- rhombohedral KIO3, R3m starting geometry: HSE06@PBE computed energy band gap 3.49 eV; vs measured: KIO3 (P1): optical gap = 4.02 eV (single crystal, 298 K, optical absorption edge)
- In2GaAlO6 (R3), +3% (0001) biaxial strain: HSE06@PBE computed energy band gap 3.36 eV
- TiGeO4 (Pmmm), ε_[100] = +1%, uniaxial: HSE06 computed energy band gap 2.91 eV
- CaZrO2I2 (P4mm): PBE+D3(BJ) cell volume per atom 22.0 Å³/atom
- SbVSe4 (P-6m2), ferromagnetic: SCAN (remark: doubtful: it includes the strain energy of another functional's geometry) ΔEf -0.28 eV per atom
- TiYSc2O6 (R32), at 10 GPa: PBE computed energy band gap 0.00 eV
- WMoO6 (Pmm2), ε_[001] = +1.5%, uniaxial: PBEsol cell volume per atom 14.1 Å³/atom
- Cs2PdCl4 (P4/mmm), using the Tl2PdCl4 cell parameters: HSE06 computed direct band gap 3.063 eV
- Er3Fe2Ge3 (Cmcm): PBE cell volume per atom 18.9 Å³/atom
- MgZnO2 (P3m1), +0.5% (0001) biaxial strain: PBE cell parameter a 3.314 Å, c lattice constant 10.38 Å, density 4.093 g cm⁻³, average distance from each atom to its closest neighbor 2.000 Å, shortest Zn–neighbor distance in the first coordination shell 2.006 Å, longest Zn–X distance (X = first-shell neighbor) 2.024 Å
- Ag4NiO3 (C2/c): PBE+U largest on-site spin moment 1.750 μ_B
- ZrMoSe4, isolated sheet, ΔL/L0 = +2% along the in-plane direction orthogonal to a shortest lattice vector, other dimensions clamped: PBEsol average distance from each atom to its closest neighbor 2.573 Å, z_max − z_min of the atomic positions 3.411 Å, shortest Zr–neighbor distance in the first coordination shell 2.644 Å, longest Zr–X distance (X = first-shell neighbor) 2.727 Å
- HfZrO4 (P-4m2): PBEsol cell parameter a 3.569 Å, c lattice constant 5.154 Å, density 8.440 g cm⁻³, average distance from each atom to its closest neighbor 2.067 Å
- CrSBr, isolated sheet, +2.4% in-plane uniaxial strain perpendicular to the shortest lattice vector: PBE magnetization M 1.00 Bohr magnetons per atom
- Sc2AlN3 (I4/mmm), ε_[110] = +3%, uniaxial: PBE cell parameter a 3.164 Å, c lattice constant 12.97 Å, density 4.067 g cm⁻³, average distance from each atom to its closest neighbor 2.086 Å, shortest N–neighbor distance in the first coordination shell 2.063 Å, longest N–X distance (X = first-shell neighbor) 2.312 Å
- Pb2BiPO6 (P4/mmm), using the Pb2BiVO6 cell parameters: PBEsol computed energy band gap 0.00 eV